Calculated properties

BEEF-vdW on rev-vdW-DF2 geometries predicts that an ordered monolayer of the carboxylic acid C11H5F17O2 (R-COOH → RCOO* + ½ H2, R = 1H,1H,2H,2H-perfluorodecyl) on clean Ti(0001) single-crystal surface (3.37 molecules/nm², 1 per cell) (remark: not checked against measurements; r2SCAN+rVV10's magnetism here may be an artefact; a carboxylate has bent over, and binds through its carbon too; without spin, though the layer may be magnetic) has a grafting energy per molecule from the vapour onto the ungrafted surface (favourable when negative) of -5.26 eV.
rev-vdW-DF2 predicts that an ordered monolayer of the alcohol C4H10O (R-OH → RO* + H*, R = butyl, H* on a surface anion) on clean β-Ga₂O₃ (010) surface (2.91 molecules/nm², 2 per cell) (remark: not checked against measurements; the uncoated surface has a lower, rebuilt form) has a grafting energy per molecule from the vapour onto the ungrafted surface (favourable when negative) of -2.23 eV and a ΔE_rxn per unit area (vs uncoated surface + gas, negative if exothermic) of -6.5 eV/nm².
optB88-vdW on rev-vdW-DF2 geometries gives an ordered monolayer of the thiol C2H6S (R-SH → RS* + ½ H2, R = ethyl) on clean Al(111) single-crystal surface (3.63 molecules/nm², 1 per cell) (remark: not checked against measurements; a thicker slab binds a little more weakly) a grafting energy per molecule from the vapour onto the ungrafted surface (favourable when negative) of -1.38 eV.
BEEF-vdW on rev-vdW-DF2 geometries gives an ordered monolayer of the alcohol C18H38O (R-OH → RO* + H*, R = octadecyl, H* on a surface anion) on bare MgO(100) (3.79 molecules per nm², 1 per cell) (remark: not checked against measurements; protons moved, so the layer isn't quite the equation's product) a grafting energy per molecule from the vapour onto the ungrafted surface (favourable when negative) of -1.67 eV.
optB88-vdW on rev-vdW-DF2 geometries predicts that an ordered monolayer of the carboxylic acid C13H23F3O2 (R-COOH → RCOO* + H*, R = 12,12,12-trifluorododecyl, H* on a surface anion) on clean rutile SnO₂(110) slab (3.11 molecules/nm², 2 per cell) (remark: not checked against measurements; sensitive to the slab's thickness) has a grafting energy per molecule from the vapour onto the ungrafted surface (favourable when negative) of -3.78 eV.
rev-vdW-DF2 predicts that an ordered monolayer of the phosphonic acid C12H27O3P (R-PO(OH)2 → RPO3* + H2, R = dodecyl) on clean NiAl(110) surface (4.33 molecules/nm², 1 per cell) (remark: not checked against measurements) has a grafting energy per molecule from the vapour onto the ungrafted surface (favourable when negative) of -3.09 eV, a ΔE_rxn per unit area (vs uncoated surface + gas, negative if exothermic) of -13.4 eV/nm² and a WF of the uncoated surface of 4.95 eV.
optB88-vdW on rev-vdW-DF2 geometries gives an ordered monolayer of the carboxylic acid C13H23F3O2 (R-COOH → RCOO* + ½ H2, R = 12,12,12-trifluorododecyl) on bare Co(0001) (3.17 molecules per nm², 1 per cell) (remark: not checked against measurements) a grafting energy per molecule from the vapour onto the ungrafted surface (favourable when negative) of -2.45 eV.
optB88-vdW on rev-vdW-DF2 geometries predicts that an ordered monolayer of the alcohol C10H5F17O (R-OH → RO* + H*, R = 1H,1H,2H,2H-perfluorodecyl, H* on a surface anion) on unpassivated (0001) face of hexagonal La₂O₃ (2.99 molecules/nm², 2 per cell) (remark: not checked against measurements; includes a rearrangement of the surface) has a grafting energy per molecule from the vapour onto the ungrafted surface (favourable when negative) of -2.35 eV.
rev-vdW-DF2 gives an ordered monolayer of the carboxylic acid C7H6O2 (R-COOH → RCOO* + ½ H2, R = phenyl) on bare Nb(110) (4.34 molecules per nm², 2 per cell) (remark: not checked against measurements; a carboxylate has bent over, and binds through its carbon too) a grafting energy per molecule from the vapour onto the ungrafted surface (favourable when negative) of -3.42 eV and a ΔE_rxn per unit area (vs uncoated surface + gas, negative if exothermic) of -14.9 eV/nm².
r2SCAN+rVV10 on rev-vdW-DF2 geometries predicts that an ordered monolayer of the amine C12H27N (R-NH2 → RNH2*, R = dodecyl) on bare WC(0001), ending in W (4.55 molecules/nm², 1 per cell) (remark: not checked against measurements) has a grafting energy per molecule from the vapour onto the ungrafted surface (favourable when negative) of -2.13 eV and a WF of the uncoated surface of 5.15 eV.
BEEF-vdW on rev-vdW-DF2 geometries gives an ordered monolayer of the thiol C8H18S (R-SH → RS* + ½ H2, R = octyl) on clean β-Mo₂N (001) surface (5.54 molecules/nm², 1 per cell) (remark: not checked against measurements; r2SCAN+rVV10's magnetism here may be an artefact; the uncoated surface has a lower, rebuilt form) a grafting energy per molecule from the vapour onto the ungrafted surface (favourable when negative) of -2.02 eV.
rev-vdW-DF2 predicts that an ordered monolayer of the alkyne C10H18 (R-C≡CH → RCC* + ½ H2, R = octyl) on clean RuAl(110) surface (5.32 molecules/nm², 2 per cell) (remark: not checked against measurements; r2SCAN+rVV10's magnetism here may be an artefact) has a grafting energy per molecule from the vapour onto the ungrafted surface (favourable when negative) of -2.70 eV, a ΔE_rxn per unit area (vs uncoated surface + gas, negative if exothermic) of -14.4 eV/nm² and a WF of the uncoated surface of 4.95 eV.